Calculated properties

formula & symmetry & measured & functional & formation energy per atom [eV per atom] \\
\hline
SrLa7Ti8Sb8O48 & P1 & - & HSE06 hybrid DFT & -2.64 \\
ZnLi$_{2}$SiSe$_{2}$S$_{2}$ & Pmn2$_{1}$, #31 & - & r2SCAN meta-GGA & -1.08 \\
Pd$_{6}$FeLa$_{2}$ & Fm-3m, #225 & - & r2SCAN meta-GGA & -0.65 \\
CdCu$_{2}$O$_{4}$ & Fddd, #70 & - & r2SCAN meta-GGA & -0.80 \\
Ti7Pt2C6 & P-3m1 & - & r2SCAN meta-GGA & -0.93 \\
ordered Mg$_{0.75}$Cd$_{0.25}$Te & P-43m, #215 & - & r2SCAN+rVV10 & -0.90 \\
ZrCaP$_{2}$ & R-3m, #166 & - & r2SCAN meta-GGA & -1.48 \\
AlLuSeS$_{2}$ & R3m, #160 & - & r2SCAN meta-GGA & -1.69 \\
cadmium(II) chloride & P4$_{2}$/mnm, #136 & CdCl2 (R-3m): formation enthalpy -389 kJ/mol (298 K) & r2SCAN+rVV10 & -1.41 \\
CsRh4Zn2As2 & P4/mmm & - & r2SCAN+rVV10 & -0.52 \\
Be3AsN & Pm-3m & - & r2SCAN meta-GGA & -0.24 \\
BaNiO2 & Cmcm & - & r2SCAN meta-GGA & -2.06 \\
double perovskite TaLa$_{2}$LiO$_{6}$ & - & - & r2SCAN meta-GGA & -3.39 \\
ordered Mg$_{0.5}$Zn$_{1.5}$GaSbN$_{4}$ & P1, #1 & - & r2SCAN+rVV10 & -0.31 \\
Ta$_{7}$Sr$_{12}$IO$_{32}$ & P1, #1 & - & HSE06 hybrid DFT & -2.89 \\
BeRu$_{2}$Dy$_{2}$Si$_{3}$ & Amm2, #38 & - & r2SCAN meta-GGA & -0.83 \\